Simulation summary

| compound | theory | remark | result |
|---|---|---|---|
| Sb(0001) on TiO₂(001) (anatase type) | r²SCAN+rVV10 | this method failed a lab check: a work of adhesion's change between two substrates | interfacial work of separation 0.340 J m-2; Wad (capped at 2γ_metal) 0.338 J m-2; contact angle 82.8 ° |
| MnIr(110) deposited on TiSi₂(021) [Cmcm] | r²SCAN+rVV10 | - | interfacial work of separation 4.47 J m-2; shortest interatomic distance across the interface 2.26 Å; ΔΦ (MnIr relative to TiSi₂) -0.00894 eV |
| Ta₂N(0001) deposited on LaBr₃(10-10) | r²SCAN+rVV10 | this method failed a lab check: work of separation | interfacial work of separation 0.821 J m-2 |
| Ir(001) on rutile-structured SnO₂(110) | r²SCAN+rVV10 with HSE06 band edges | - | n-type Schottky barrier 0.0392 eV |
| bilayer with PtTeS on top of WSeS | r²SCAN+rVV10 with HSE06 band edges | this method failed a lab check: barrier for holes | VBO (WSeS relative to PtTeS) 0.526 eV |
| Ti₅Si₃(10-10) deposited on Lu₂WO₆(001) | r²SCAN+rVV10 | - | shortest interatomic distance across the interface 1.82 Å |
| Fd-3m ZnAl2O4(100) on Fd-3m Ge(100), fit 2 | r²SCAN+rVV10 | - | interfacial work of separation 1.83 J m-2; shortest interatomic distance across the interface 1.84 Å; interface dipole barrier 1.38 eV |
| P63/mmc CrSb(0001) on P3121 Se(10-10), fit 2 | r²SCAN+rVV10 | this method failed a lab check: work of separation | interfacial work of separation 2.13 J m-2 |
| Mg₃P₂O₈(011) deposited on CuGaS₂(110) | r²SCAN+rVV10 with HSE06 band edges | - | VBO (Mg₃P₂O₈ relative to CuGaS₂) -3.58 eV; CBO (Mg₃P₂O₈ relative to CuGaS₂) 1.48 eV |
| TiAl(101) on ZrO₂(100) (polar orthorhombic hafnia type) | r²SCAN+rVV10 with HSE06 band edges | - | n-type Schottky barrier 1.12 eV |
| R-3 MgTiO3(01-12) on R-3m Ba3P2O8(0001) | r²SCAN+rVV10 | - | interfacial work of separation 0.714 J m-2; shortest interatomic distance across the interface 1.99 Å; interface dipole barrier 2.73 eV |
| InGaO₃(0001) deposited on BaSiO₃(001) | r²SCAN+rVV10 with HSE06 band edges | - | VBO (InGaO₃ relative to BaSiO₃) -0.130 eV; CBO (InGaO₃ relative to BaSiO₃) -3.29 eV |
| P63/mmc Zr2InN(10-10) on Pmc21 AlGaN2(010) [wurtzite (10-10)] | r²SCAN+rVV10 with HSE06 band edges | this method failed a lab check: a barrier's change between two metals on one substrate | n-type Schottky barrier 1.86 eV; p-type Schottky barrier 2.53 eV |
| ZnSnP₂(110) deposited on Ge(110) | r²SCAN+rVV10 with HSE06 band edges | - | VBO (ZnSnP₂ relative to Ge) -0.897 eV; CBO (ZnSnP₂ relative to Ge) 0.149 eV |
| F-43m GaN(110) on P42/mnm MgTa2O6(100) | r²SCAN+rVV10 with HSE06 band edges | - | VBO (GaN relative to MgTa₂O₆) 1.37 eV; CBO (GaN relative to MgTa₂O₆) -0.0674 eV |
| interface of KTaO₃ with SrSn₀.₇₅Ti₀.₂₅O₃, strained to KTaO₃ (001) | a dielectric-dependent hybrid with spin–orbit coupling | this method failed a lab check: barrier for electrons | CBO (SrSn₀.₇₅Ti₀.₂₅O₃ relative to KTaO₃) 1.31 eV |
| a-Al₀.₇Mg₀.₃O₀.₉₈N₀.₂₅ on a GaN substrate | DFT (r2SCAN) | a learned potential made the glass | gate dielectric density 2.90 g/cm^3; ion-clamped dielectric constant of the insulator 3.00 |
| NdGa₂(10-11) deposited on YPt₂(100) | r²SCAN+rVV10 | - | interfacial work of separation 2.60 J m-2; shortest interatomic distance across the interface 2.52 Å; ΔΦ (NdGa₂ relative to YPt₂) -0.565 eV |
| P63/mmc Dy(10-10) on F-43m ZnSe(100) | r²SCAN+rVV10 with HSE06 band edges | this method failed a lab check: a barrier's change between two metals on one substrate; 4f levels left out | n-type Schottky barrier 0.918 eV; p-type Schottky barrier 1.42 eV |
| Fm-3m Au(111) on Aea2 Si2CN4(100) | r²SCAN+rVV10 | - | shortest interatomic distance across the interface 2.20 Å; interface dipole barrier -0.386 eV |
| Rh(111) on ZrO₂(101) (tetragonal zirconia type) | r²SCAN+rVV10 | this method failed a lab check: a work of adhesion's change between two substrates | interfacial work of separation 1.56 J m-2; Wad (capped at 2γ_metal) 1.56 J m-2; contact angle 115 ° |
| LaMg(100)/BaSb₂O₆(10-11) stack | r²SCAN+rVV10 with HSE06 band edges | this method failed a lab check: a barrier's change between two metals on one substrate | n-type Schottky barrier 0.563 eV; p-type Schottky barrier 4.30 eV |
| Ca₃SiO(110) deposited on hexagonal BN(0001) | r²SCAN+rVV10 | - | interfacial work of separation 0.336 J m-2; shortest interatomic distance across the interface 2.18 Å; interface dipole barrier 0.254 eV |
| LiCoO₂(10-14) deposited on LiF(100) | r²SCAN+rVV10 | - | interfacial work of separation 1.57 J m-2; shortest interatomic distance across the interface 1.96 Å; interface dipole barrier 0.901 eV |
| Ni₂In₃(0001) deposited on Si(111) | r²SCAN+rVV10 | this method failed a lab check: work of separation | interfacial work of separation 2.30 J m-2 |
| Pd(111) deposited on Ba₅Ta₄O₁₅(0001) | r²SCAN+rVV10 | this method failed a lab check: work of separation | interfacial work of separation 0.949 J m-2 |
| Pm-3m Ca3SnO(110) on F-43m InAs(110) | r²SCAN+rVV10 with HSE06 band edges | - | VBO (Ca₃SnO relative to InAs) 1.14 eV; CBO (Ca₃SnO relative to InAs) 1.09 eV |
| Ar(110) deposited on Bi₂O₂Se(103) | r²SCAN+rVV10 | - | interfacial work of separation 0.142 J m-2; shortest interatomic distance across the interface 3.37 Å; interface dipole barrier -0.235 eV |
| RhGe deposited on InAlAs₂(110) | r²SCAN with HSE06 band edges | this method failed a lab check: a barrier's change between two contacts on one III–V crystal; this method failed a lab check: a barrier's change between two nitrides or other such compounds on Si or Ge | n-type Schottky barrier 0.570 eV; p-type Schottky barrier 0.790 eV |
| orthorhombic BaTiO₃(100) deposited on LaCuOS(001) | r²SCAN+rVV10 with HSE06 band edges | - | VBO (BaTiO₃ relative to LaCuOS) -2.02 eV; CBO (BaTiO₃ relative to LaCuOS) -1.36 eV |
| Mg(0001) deposited on KYS₂(10-14), lattice match 3 | r²SCAN+rVV10 | this method failed a lab check: work of separation | interfacial work of separation 0.447 J m-2 |
| P-3m1 SrZn2P2(10-11) on I-42d AgAlS2(110) | r²SCAN+rVV10 | - | interfacial work of separation 0.598 J m-2; shortest interatomic distance across the interface 2.33 Å; interface dipole barrier -1.23 eV |